Crystal & Space group & Method & Remark & Result & expt. \\
\hline
LuCu2O4 & I41/a & hybrid DFT (HSE06) & - & largest atomic moment 0.71 μB; magnetisation 0.00 T & - \\
Ni16TiSi15O48 & P1 & r²SCAN+U & - & largest atomic moment 1.73 μB; magnetisation 0.00 T; lead of parallel spins over the best other order -1 meV per magnetic atom & - \\
FeCo8 & I4/mmm & r²SCAN+rVV10 & - & largest atomic moment 2.96 μB; magnetisation 2.14 T; size of the spin polarisation at Fermi level 69 %; lead of parallel spins over the best other order 107 meV per magnetic atom & - \\
Ce2Cu2As3O & P4/nmm & DFT (r2SCAN) & the magnetic order is undecided & largest atomic moment 0.75 μB; magnetisation 0.03 T; size of the spin polarisation at Fermi level 48 % & - \\
Sc4CS2 & R-3m & r²SCAN+rVV10 & - & largest atomic moment 0.33 μB; magnetisation 0.13 T; size of the spin polarisation at Fermi level 20 %; lead of parallel spins over the best other order 7 meV per magnetic atom & - \\
LuMg2Cr3S8 & R-3m & DFT (r2SCAN) & - & largest atomic moment 2.80 μB; magnetisation 0.00 T; lead of parallel spins over the best other order -3 meV per magnetic atom & - \\
Y3C & Immm & r²SCAN+rVV10 & - & largest atomic moment 0.21 μB; magnetisation 0.00 T; size of the spin polarisation at Fermi level 0.00 %; lead of parallel spins over the best other order -37 meV per magnetic atom & - \\
TiIrZn & P-3m1 & DFT (r2SCAN) & - & largest atomic moment 0.50 μB; magnetisation 0.00 T; size of the spin polarisation at Fermi level 0.00 %; lead of parallel spins over the best other order -21.7 meV per magnetic atom & - \\
AgHgO2 & C2/m & DFT (r2SCAN) & - & largest atomic moment 0.29 μB; magnetisation 0.00 T; size of the spin polarisation at Fermi level 0.00 %; lead of parallel spins over the best other order -9 meV per magnetic atom & - \\
VPt8 & I4/mmm & DFT (r2SCAN) & the magnetic order is undecided & largest atomic moment 0.58 μB; magnetisation 0.01 T; size of the spin polarisation at Fermi level 13 %; lead of parallel spins over the best other order 2 meV per magnetic atom & - \\
U2IrC2 & I4/mmm & DFT (r2SCAN) & - & largest atomic moment 1.15 μB; magnetisation 0.40 T; size of the spin polarisation at Fermi level 64 %; lead of parallel spins over the best other order 25 meV per magnetic atom & - \\
V8Co & I4/mmm & DFT (r2SCAN) & - & largest atomic moment 1.08 μB; magnetisation 0.05 T; size of the spin polarisation at Fermi level 14 %; lead of parallel spins over the best other order 21 meV per magnetic atom & - \\
In24IrSi23O72 & C2 & DFT (r2SCAN) & the magnetic order is undecided & largest atomic moment 0.45 μB; magnetisation 0.01 T & - \\
Hf15VO32 & Im-3m & DFT (r2SCAN) & the magnetic order is undecided & largest atomic moment 0.94 μB; magnetisation 0.02 T & - \\
Co3OsO8 & Immm & DFT (r2SCAN) & the magnetic order is undecided & largest atomic moment 0.41 μB; magnetisation 0.10 T; size of the spin polarisation at Fermi level 50 %; lead of parallel spins over the best other order -1 meV per magnetic atom & - \\
Co28Al & I-43m & DFT (r2SCAN) & - & largest atomic moment 1.97 μB; magnetisation 1.84 T; size of the spin polarisation at Fermi level 56 %; lead of parallel spins over the best other order 127 meV per magnetic atom & - \\
CrTi15N16 & Im-3m & DFT (r2SCAN) & - & largest atomic moment 2.22 μB; magnetisation 0.00 T; size of the spin polarisation at Fermi level 0.00 %; lead of parallel spins over the best other order -12 meV per magnetic atom & - \\
Ag16Be7CrGe8S32 & I-4 & r²SCANh & the magnetic order is undecided & largest atomic moment 3.27 μB; magnetisation 0.04 T & - \\
tetragonal La2CoO4 & I4/mmm & DFT (r2SCAN) & - & largest atomic moment 2.35 μB; magnetisation 0.00 T; lead of parallel spins over the best other order -80 meV per magnetic atom & La2CoO4 (Cmce): ordered moment = 2.9 μB (for Co) \\
NiGa14AlO24 & P1 & DFT (r2SCAN) & the magnetic order is undecided & largest atomic moment 1.98 μB; magnetisation 0.08 T; lead of parallel spins over the best other order 0.0 meV per magnetic atom & - \\
Ac2InTe & Cmcm & DFT (r2SCAN) & - & largest atomic moment 0.08 μB; magnetisation 0.00 T; size of the spin polarisation at Fermi level 0.00 %; lead of parallel spins over the best other order -6 meV per magnetic atom & - \\
MnBe2Si & I-4m2 & DFT (r2SCAN) & - & largest atomic moment 1.92 μB; magnetisation 0.00 T; size of the spin polarisation at Fermi level 0.00 %; lead of parallel spins over the best other order -101 meV per magnetic atom & - \\
Tm6CoBi2 & P-62m & DFT (r2SCAN) & 4f moments left out & largest atomic moment 1.17 μB; magnetisation 0.15 T; size of the spin polarisation at Fermi level 44 %; lead of parallel spins over the best other order 72 meV per magnetic atom & - \\
CrCoP & Pnma & DFT (r2SCAN) & - & largest atomic moment 2.16 μB; magnetisation 0.00 T; size of the spin polarisation at Fermi level 0.00 %; lead of parallel spins over the best other order -89.9 meV per magnetic atom & - \\